DFT results

B5NP2As2 (R3m)
functional: r²SCAN
density: 4.085 g/cm³
mean distance to the nearest neighbour: 1.876 Å
lattice constant a: 3.189 Å
lattice constant c: 38.75 Å
mean distance from the B site to its first shell of neighbours: 1.940 Å

NaLiAu2Se2 (P4mm)
functional: GGA-PBEsol
density: 8.173 g/cm³
mean distance to the nearest neighbour: 2.813 Å
lattice constant a: 4.065 Å
lattice constant c: 7.153 Å
mean distance from the Au site to its 12 nearest neighbours: 2.909 Å